borophosphosilicate glass with three B and two P to 14 Si (modelled as Si28B6P4O75), reaction B-O + H2 → B-H + H-O of one molecule with one B-O bond, at one 1.35 Å bond picked as typical, with the attacked B bonded to 3 O, and the leaving O to 1 B and 1 Si at an angle of 149° to the bond, in the product; r2SCAN+rVV10 (remark: the glass is a bond-switching model; the attacked bond doesn't fully break); r(B_attacked–O_leaving) 1.62 angstrom; d(B–H) between the attacked atom and the attacking atom from the molecule 1.22 angstrom; d(H_attacking–H_transferred) 3.00 angstrom; interatomic distance between the departing O and the migrating H 1.01 angstrom